First-principles data

Compound; Space group; System; Functional; Surface energy σ [J/m²]
CrCo3; I4/mmm; (100) surface, 3.5 Å film; r²SCAN; 2.04